Calculated properties

GGA-PBEsol run on In2GaAsSb2 (P3m1), Te substituting for Sb (next to 1 Ga and 3 In), 1 in 12 finished: a = 4.443 Å, unit-cell edge length c = 21.57 Å, mean distance between the dopant and its 4 nearest neighbours = 2.846 Å, ΔV_atom/V_atom = 0.819 %
r²SCAN run on trigonal GaAl5N3As3 (P3m1, No. 156), Hg atom occupying an Al lattice site (site 5 of 5), 5% Hg doping finished: a = 3.561 Å, unit-cell edge length c = 17.66 Å, mean distance between the dopant and its 3 nearest neighbours = 2.445 Å, ΔV_atom/V_atom = 1.438 %
GGA-PBEsol run on monoclinic Zr2N2S (C2/m, No. 12), with +2.4% equibiaxial strain applied parallel to (11-20) finished: a = 6.375 Å, unit-cell parameter b = 3.521 Å, unit-cell edge length c = 6.523 Å
r²SCAN run on cubic Hf3NbN4 (Pm-3m, No. 221), Se atom occupying a N lattice site (next to 4 Hf and 2 Nb), 6.25% Se doping finished: a = 4.559 Å, mean distance between the dopant and its 6 nearest neighbours = 2.536 Å, ΔV_atom/V_atom = 4.794 %
PBE+D3(BJ) run on trigonal Sn2S3Se (P3m1, No. 156), F atom occupying a S lattice site (site 6 of 6), site fraction 1/18 finished: a = 3.712 Å, unit-cell edge length c = 23.32 Å, mean distance between the dopant and its 3 nearest neighbours = 2.417 Å, ΔV_atom/V_atom = -0.572 %
r2SCAN+D3(BJ) run on monoclinic ZrSnS2Se2 (P2/m, No. 10), P atom occupying a Se lattice site, site fraction 1/8 finished: a = 5.900 Å, unit-cell parameter b = 3.718 Å, unit-cell edge length c = 6.670 Å, mean distance between the dopant and its 3 nearest neighbours = 2.604 Å, ΔV_atom/V_atom = -1.655 %
r²SCAN run on hexagonal CaHgGeSb2 (P-6m2, No. 187), Sc atom occupying a Ca lattice site, site fraction 1/6 finished: a = 4.494 Å, unit-cell edge length c = 17.23 Å, mean distance between the dopant and its 12 nearest neighbours = 3.487 Å, ΔV_atom/V_atom = -1.950 %
GGA-PBEsol run on trigonal In3P2As (P3m1, No. 156), Sb atom occupying a P lattice site (site 2 of 2), site fraction 1/8 finished: a = 4.243 Å, unit-cell edge length c = 10.38 Å, mean distance between the dopant and its 4 nearest neighbours = 2.749 Å, ΔV_atom/V_atom = 2.785 %
r²SCAN run on tetragonal PtHg2 (P4/mmm, No. 123), Co atom occupying a Pt lattice site, site fraction 1/8 finished: a = 4.749 Å, unit-cell edge length c = 2.970 Å, mean distance between the dopant and its 10 nearest neighbours = 2.793 Å, ΔV_atom/V_atom = -1.128 %
DFT-LDA run on MoIrCuAl6 (Cm), Au substituting for Cu, 1 in 4 finished: a = 5.656 Å, unit-cell parameter b = 5.654 Å, unit-cell edge length c = 9.806 Å, mean distance between the dopant and its 8 nearest neighbours = 2.585 Å, ΔV_atom/V_atom = 1.272 %
GGA-PBEsol run on monoclinic Ti3Cr2N5 (C2/m, No. 12) finished: a = 9.752 Å, unit-cell parameter b = 2.954 Å, unit-cell edge length c = 7.096 Å, theoretical density = 5.904 g/cm3, average nearest-neighbor distance = 2.015 Å, conventional-cell β = 119.1 degrees
GGA-PBEsol run on tetragonal RbFe2Bi2 (I4/mmm, No. 139), Sb atom occupying a Bi lattice site, 10% Sb doping finished: a = 3.560 Å, unit-cell edge length c = 19.13 Å, mean distance between the dopant and its 4 nearest neighbours = 2.611 Å, ΔV_atom/V_atom = -0.511 %
GGA-PBEsol run on monoclinic In2Al2N3P (Cm, No. 8), S atom occupying a N lattice site (next to 2 Al), site fraction 1/12 finished: a = 12.98 Å, unit-cell parameter b = 3.523 Å, unit-cell edge length c = 6.129 Å, mean distance between the dopant and its 2 nearest neighbours = 2.348 Å, ΔV_atom/V_atom = 4.100 %
rev-vdW-DF2 run on SnGeS4 (P-3m1), Sb substituting for S (next to 3 Ge), 1 in 16 finished: a = 3.575 Å, unit-cell edge length c = 11.88 Å, mean distance between the dopant and its 3 nearest neighbours = 2.812 Å, ΔV_atom/V_atom = 2.636 %
rVV10 run on WMoTe4 (P-6m2), As substituting for Te (next to 3 W), 1 in 16 finished: a = 3.595 Å, unit-cell edge length c = 14.01 Å, mean distance between the dopant and its 3 nearest neighbours = 2.566 Å, ΔV_atom/V_atom = -1.787 %
r²SCAN run on TaNb3C2N2 (Pmm2), O substituting for N (next to 6 Nb), 12.5% O finished: a = 2.870 Å, unit-cell parameter b = 6.013 Å, unit-cell edge length c = 5.182 Å, mean distance between the dopant and its 6 nearest neighbours = 2.280 Å, ΔV_atom/V_atom = 0.044 %